First-principles data

cubic NiSi2 (Fm-3m, No. 225), Sn at the Si position (Sn_Si), chemical potentials bounded by the elemental phases or spontaneous vacancy formation, competing compounds not considered by PBEsol on r2SCAN geometries (remark: not checked against measurements) → solution energy (Ni-rich, Sn from bulk Sn) 0.67 eV, solution energy (Si-rich, Sn from bulk Sn) 1.34 eV
hexagonal Ti2AlC (P63/mmc, No. 194), Ni at the Al position (Ni_Al) by RPBE on r2SCAN geometries (remark: not checked against measurements) → solution energy (against bulk Ni and bulk Al) 1.35 eV
hexagonal TiB2 (P6/mmm, No. 191), Sn interstitial (Sn_i) by r²SCAN (remark: not checked against measurements; may not be converged with the cell's size; it pushes an atom of B off its site) → solution energy (against bulk Sn) 14.12 eV
hexagonal NbN (P-6m2, No. 187), Mn at the Nb position (Mn_Nb), chemical potentials bounded by the elemental phases or spontaneous vacancy formation, competing compounds not considered by PBEsol on r2SCAN geometries (remark: not checked against measurements) → solution energy (Nb-rich, Mn from bulk Mn) 2.42 eV, solution energy (N-rich, Mn from bulk Mn) -0.24 eV
cubic Ni3Si (Pm-3m, No. 221), Li at the Ni position (Li_Ni) by PBEsol on r2SCAN geometries (remark: not checked against measurements) → solution energy (against bulk Li and bulk Ni) 0.40 eV
extra In atom in amorphous SiOₓ with x = 1.75, q = +3, midgap Fermi level, mean over the most stable site in each supercell by r²SCAN (remark: not checked against measurements; the glass is a bond-switching model) → solution energy (against bulk In) 5.91 eV, solution energy (against a free In atom) 3.51 eV
TaN (P-62m), interstitial I, most stable site, I taken from HI with release of H2 by RPBE on rescaled r2SCAN geometries (remark: not checked against measurements; the small cell strains the interstitial, raising its energy) → solution energy (without zero-point energy) 12.35 eV, solution energy (with zero-point energy from r2SCAN) 12.39 eV
trigonal Ni2Al3 (P-3m1, No. 164), Be at the Ni position (Be_Ni) by PBEsol on r2SCAN geometries (remark: not checked against measurements) → solution energy (against bulk Be and bulk Ni) 1.39 eV
Ti3SiC2 (P63/mmc), Y on Si's site by RPBE on r2SCAN geometries (remark: not checked against measurements) → solution energy (against bulk Y and bulk Si) 2.14 eV
hexagonal MoP (P-6m2, No. 187), Li at the Mo position (Li_Mo) by PBEsol on r2SCAN geometries (remark: not checked against measurements) → solution energy (against bulk Li and bulk Mo) 1.24 eV
HfN (Fm-3m), Ar trapped at a vacancy of Hf, Ar next to 6 N and 12 Hf, including the vacancy's formation, Ar taken from Ar gas, removed Hf referred to the pure element by RPBE on rescaled r2SCAN geometries (remark: not checked against measurements) → solution energy (without zero-point energy) 7.18 eV, solution energy (with zero-point energy from r2SCAN) 7.24 eV
Ti2CN (I41/amd), Au on Ti's site, an ordered alloy by optB86b-vdW on r2SCAN geometries (remark: not checked against measurements) → solution energy (against bulk Au and bulk Ti) 8.08 eV
an extra Rh atom in amorphous SrTiO3, charge +2, Fermi level at mid-gap, mean over cells' lowest sites by HSE06 on r2SCAN geometries (remark: not checked against measurements; a learned potential made the glass) → solution energy (against a free Rh atom) -3.38 eV
vitreous TiSi2O6, one NH3 molecule, most stable site in a single supercell, center 2.28 Å from the nearest unperturbed host atom, shortest guest–host distance d(N–Si) = 1.95 Å by r2SCAN on r2SCAN+rVV10 geometries (remark: not checked against measurements; a learned potential made the glass) → solution energy (from the free gas, negative if bound) -0.84 eV
cubic ZrC (Fm-3m, No. 225), Bi at the C position (Bi_C) by r²SCAN (remark: not checked against measurements) → solution energy (against bulk Bi and diamond) 6.80 eV
trigonal Nb2N (P-31m, No. 162), C interstitial (C_i), most stable site, C taken from diamond by r2SCAN+rVV10 on rescaled r2SCAN geometries (remark: not checked against measurements; the lowest interstitial has a host atom off its site, which may take a high barrier to reach; in the undisturbed crystal it would dissolve less, bind to vacancies more strongly and perhaps move faster) → solution energy (without zero-point energy) -0.61 eV
interstitial germanium impurity in amorphous hydrogenated silicon-rich nitride (SiN:H, 13% H), net charge 0, mean of per-cell minimum-energy sites by DD-PBE0 on r2SCAN geometries (remark: not checked against measurements; the glass is a bond-switching model) → solution energy (against a free Ge atom) -2.64 eV
cubic RhAl (Pm-3m, No. 221), Ag at the Rh position (Ag_Rh), chemical potentials bounded by the elemental phases or spontaneous vacancy formation, competing compounds not considered by optB86b-vdW on r2SCAN geometries (remark: not checked against measurements) → solution energy (Rh-rich, Ag from bulk Ag) 2.60 eV, solution energy (Al-rich, Ag from bulk Ag) 0.87 eV
added Al atom in a-Al2SiO5, net charge 0, mean of per-cell minimum-energy sites by r²SCAN (remark: not checked against measurements; a learned potential made the glass; charge or spin leaves the guest in some cells) → solution energy (against bulk Al) 1.10 eV
orthorhombic TiSi2 (Cmcm, No. 63), Cl at a vacancy trap on the Si sublattice, lowest-energy V_Si site, Cl coordination: 4 Ti + 8 Si, incl. E_f(V_Si), μ_Cl from HCl with H2 released, μ_Si from pure Si by r2SCAN+rVV10 on rescaled r2SCAN geometries (remark: not checked against measurements) → solution energy (without zero-point energy) 3.12 eV, solution energy (with zero-point energy from r2SCAN) 3.10 eV
hexagonal Ta2AlC (P63/mmc, No. 194), Pd at the C position (Pd_C) by PBEsol on r2SCAN geometries (remark: not checked against measurements) → solution energy (against bulk Pd and diamond) 7.05 eV
orthorhombic Mo2C (Pbcn, No. 60), Sb at the C position (Sb_C) by PBEsol on r2SCAN geometries (remark: not checked against measurements) → solution energy (against bulk Sb and diamond) 7.22 eV
cubic HfC (Fm-3m, No. 225), Ge at the C position (Ge_C) by optB86b-vdW on r2SCAN geometries (remark: not checked against measurements) → solution energy (against bulk Ge and diamond) 3.34 eV
vitreous GeSe2, one HCl molecule, most stable site in a single supercell, center 3.3 Å from the nearest unperturbed host atom, shortest guest–host distance d(H–Se) = 2.26 Å by rev-vdW-DF2 on r2SCAN+rVV10 geometries (remark: not checked against measurements; a learned potential made the glass) → solution energy (from the free gas, negative if bound) -0.47 eV